hybrid DFT (HSE06) run on baddeleyite-type HfO2, interstitial N atom, charge 0, spin 1/2, about C1 symmetry, nucleus: O with 4 Hf at 2.16 to 2.25 Å, 2.76 Å from the atom with the most spin finished: p-orbital spin population in the atom's PAW sphere = 0.022 electrons
HSE06-D3(BJ)//r2SCAN+rVV10 run on amorphous Si3N4 with 4.3 NH2 and 4.3 NH per nm², reaction [C4H7O2]* + MoCl5 → Cl* + [C4H7O2]MoCl4 at a full inhibitor layer of butanoic acid (bound by nPrCOOH + NH2* → C4H7O2* + NH3; 4.3 per nm²), 1.16 nm² cell (remark: not checked against measurements; a structure isn't fully relaxed; from a constrained structure, not a true saddle; its edge-sharing tetrahedra may be unusually reactive; its electronic state is in doubt; one patch of a glass that a learned potential made; other bonds change too; the slab has a lower form) finished: activation barrier from the adsorbed state = 4.32 eV
RPBE ΔSCF on r2SCAN+rVV10 geometries run on clean W(110) surface, F atom (bonded to 3 W of the surface) of reacted HF (split into F (on W) and H (on W)), surface coverage 0.88 nm⁻² (remark: its lab check passed, but had no case like this; other products may be lower) finished: F 1s BE (vs. EF, one-point calibration to experiment) = 684.80 eV
RPBE ΔSCF on r2SCAN+rVV10 geometries run on Mo(110) surface with a 1/2 ML (2×1) oxygen overlayer in threefold sites, S atom (in C4H9S; bonded to C, and to 3 Mo of the surface) of reacted BuSH (split into C4H9S (on Mo) and H (on Mo)), surface coverage 0.89 nm⁻² (remark: its lab check passed, but had no case like this; other products may be lower) finished: S 2p3/2 BE (vs. EF, one-point calibration to experiment) = 162.34 eV
transition-state theory with Eckart tunneling on r2SCAN-D4//ωB97X-D3(BJ) (ωB97X-V for some structures) run on gas-phase reaction MoOF4 + SiH(OSiH3)3 → MoH(O)F3 + SiF(OSiH3)3, second reactant: a molecular model of a hydride; surface modeled: silica (remark: not checked against measurements; part of the path wasn't followed, so the barrier may be higher) finished: log10(k∞/cm³ molecule⁻¹ s⁻¹) at 100 °C = -23.9, log10(k∞/cm³ molecule⁻¹ s⁻¹) at 200 °C = -22.1, log10(k∞/cm³ molecule⁻¹ s⁻¹) at 300 °C = -20.9, log10(k∞/cm³ molecule⁻¹ s⁻¹) at 400 °C = -20.1
RPBE run on Ta (Im-3m), Sc on Ta's site (remark: the same calculation in PBEsol missed its lab check) finished: principal value of the isotropic elastic dipole tensor, P (positive = expansive) = 4.4 eV
LAK on r2SCAN geometries run on amorphous-phase InGaZnO4, O atom (bonded to 2 Ga and 1 Zn; 3.92 Å from the defect) at an O vacancy (charge 0; the missing O was bonded to 1 Ga and 3 Zn; nearest metals Zn at 1.7 Å, Zn at 1.8 Å, Ga at 1.8 Å, Zn at 2.6 Å and In at 3.4 Å) (remark: such values missed their lab check; a learned potential made the glass) finished: ¹⁷O QCC (C_Q) = 3.29 MHz
RPBE + transition-state theory with r2SCAN vibrations run on Au vacancy on Au-terminated fluorite AuAl2(100), ideal bulk truncation, energetically most favorable termination (remark: the same calculation in r2SCAN missed its lab check on pure metals' adatoms; its lowest form is 2 × Au vacancy plus Au on Al's site plus Al adatom; a lower path may exist; this ideal face wouldn't be stable in equilibrium) finished: log10 D of the defect itself, not weighted by its concentration, in cm²/s at 300 °C = -9.1, log10 of the surface mass-transport diffusivity δD (cm³/s) at 100 °C, stoichiometric crystal = -20.8, log10 of the surface mass-transport diffusivity δD (cm³/s) at 300 °C, stoichiometric crystal = -16.4, log10 of the surface mass-transport diffusivity δD (cm³/s) at 400 °C, stoichiometric crystal = -15.1